Q: What does DFT-r2SCAN give for VMnBe₄ (P3̄m1)?
A: The density is 4.09 g/cm³, the cohesive energy is 4.14 eV/atom and the states at Fermi level is 0.03 per eV per atom.

Q: What does DFT-HSE06 give for Bi₃InO₅Te (Pc)?
A: The calculated band gap is 0.59 eV.